DFT results

Formula, System, Functional, Remark, Isotropic ⁶⁹Ga hyperfine coupling a [MHz], Axial ⁶⁹Ga hyperfine coupling b (A∥ = a + 2b) [MHz]
wurtzite gallium nitride, "vacancy on the gallium sublattice adjacent to a boron substitutional on gallium (V_{Ga}–B_{Ga}), charge -2, spin 1/2, about C1 symmetry, nucleus: Ga with 4 N at 1.93 to 2.00 Å, 2.0 Å from the atom with the most spin", PBEsol on HSE06 geometries, the isotropic part lacks core polarization, -72.8, -2.19